Computed values

When Ge3 Si1 Sn4 [R3m] is calculated with DFT-HSE06, the DOS near E_F (about ±0.2 eV) is 0.050 states/eV per atom. We ran DFT-r2SCAN on UIn3 [Pm-3m] (remark: not the ground state) and found that its DOS near E_F (about ±0.2 eV) is 0.440 states/eV per atom, its average electron speed at the Fermi level is 6.740 10⁵ m/s, its electron spin polarization in an energy window around E_F is -0.64 %, its G_H is 41.16 GPa, its aggregate Young's modulus Y (VRH) is 102.9 GPa and its elastic constant C11 is 116.1 GPa. We ran DFT (LDA) on Ge2 Ir1 Pt1 Si2 [R-3m] (+2.4% biaxial strain in the (0001) plane) and found that its DOS near E_F (about ±0.2 eV) is 0.253 states/eV per atom. We ran DFT-PBEsol on intermetallic Mo2WRu4Co [C2/m] (at 5 GPa) and found that its DOS near E_F (about ±0.2 eV) is 0.851 states/eV per atom.